compound & case & functional & remark & ²H quadrupolar coupling constant (C_Q) [MHz] & electric field gradient asymmetry parameter \\
\hline
reduced-density amorphous InGaZnO4 (ρ = 5.24 g cm⁻³) & H atom (neighbours Ga at 1.59 Å (which has 4 O), Zn at 1.91 Å (3 O); nearest O at 2.76 and 2.84 Å) at an O vacancy holding two H (charge 0; as two H on metals; the missing O was bonded to 2 Ga and 1 Zn; nearest metals Ga at 1.9 Å, Zn at 2.1 Å, Ga at 2.2 Å, In at 3.4 Å and Ga at 3.7 Å) & LAK on r2SCAN geometries & such values missed their lab check, which had only other elements; a learned potential made the glass & 0.087 & 0.09 \\